Calculated properties

With PBEsol on HSE06 bands + SOC, we obtain for tetragonal O3PbTi [#99] (+0.8% biaxial strain in the (001) plane) a 300 K hole mobility μp, avg. over crystal directions of 80.66 cm² V⁻¹ s⁻¹, a hole mobility at room temperature averaged over directions in the strained plane of 100.7 cm² V⁻¹ s⁻¹ and a mobility of holes along the normal to the strained plane at room temperature of 40.52 cm² V⁻¹ s⁻¹.